First-principles data

- slab model of the antipolar orthorhombic Pbca Hf0.5Zr0.5O2 (100) surface (free-standing, 6 cation layers), indexed with a = 10.0 Å, b = 5.2 Å, c = 5.1 Å, Hf and Zr on alternating planes, each surface with 1 added O in peroxide form per 27 Å²: r²SCAN+rVV10 (remark: not checked against measurements; the bare film is only metastable) peroxide formation energy per added O, referenced to the clean slab and O2 (negative = exothermic) 0.029 eV, IP − IP_bare (each from the bulk valence band edge and averaged over both faces) -0.01 eV